1. PbSi<sub>4</sub>C<sub>5</sub> (space group P3m1): GFN1-xTB (tight binding) harmonic mean of the directional hole effective masses 1.531 m_0
2. B4As3P (space group P-43m): DFT (PBEsol) harmonic mean of the directional hole effective masses 0.252 m_0, Hill-averaged shear modulus G<sub>H</sub> 135.3 GPa, Hill-averaged Young's modulus 311.1 GPa, maximum zone-centre phonon frequency ω<sub>max</sub> of the modelled cell 747.0 1/cm, E<sub>mix</sub> (ref. BP and BAs, both F-43m) 11.20 meV atom⁻¹, Poisson's ratio (Hill) 0.149
3. Sc<sub>4</sub>HgAs<sub>4</sub>S (space group R3m): DFT (r2SCAN) (remark: doubtful: two programs disagree under PBEsol) harmonic mean of the directional hole effective masses 2.642 m_0
4. AlCdAsTe (space group R3m): DFT (r2SCAN) harmonic mean of the directional hole effective masses 0.231 m_0, Hill-averaged shear modulus G<sub>H</sub> 25.75 GPa, Hill-averaged Young's modulus 66.76 GPa, stiffness matrix element C11 90.24 GPa, stiffness matrix element C12 33.56 GPa
5. MgZn2Se3 (space group Imm2): r2SCAN+D3(BJ)-ATM harmonic mean of the directional hole effective masses 0.368 m_0
6. Zn<sub>3</sub>MgS<sub>2</sub>Te<sub>2</sub> (space group Amm2): SCAN+rVV10 harmonic mean of the directional hole effective masses 0.343 m_0
7. Al<sub>4</sub>GaAs<sub>5</sub> (space group I-4m2): DFT-LDA harmonic mean of the directional hole effective masses 0.209 m_0
8. ZnSrOTe (space group P6<sub>3</sub>mc): DFT-LDA harmonic mean of the directional hole effective masses 0.295 m_0